Calculated properties

We ran binary-encounter-Bethe (BEB) theory on G0W0 levels//ωB97X-D3(BJ) on gaseous CoCl2(AsH3) (name: (arsine)dichlorocobalt) (remark: not checked against measurements) and found that its electron-impact ionization rate coefficient (Maxwellian electrons, kT = 2 eV) is 3.4e-16 m³/s, its electron-impact ionization rate coefficient (Maxwellian electrons, kT = 3 eV) is 3e-15 m³/s, its electron-impact ionization rate coefficient (Maxwellian electrons, kT = 5 eV) is 2e-14 m³/s and its electron-impact ionization rate coefficient (Maxwellian electrons, kT = 10 eV) is 1e-13 m³/s.
When an O atom (bonded to 2 Ga and 1 Zn; 3.18 Å from the defect) at interstitial H (charge -1; as H on metal; nearest metals Zn at 1.7 Å, Ga at 1.7 Å, Ga at 2.8 Å, Ga at 3.0 Å and Ga at 3.4 Å) in amorphous gallium zinc oxide with an atomic Ga:Zn ratio of 2:1 is calculated with LAK on r²SCAN geometries (remark: such values missed their lab check; a learned potential made the glass; usually not the lowest form at this charge), the quadrupole coupling C_Q of ¹⁷O is 4.93 MHz.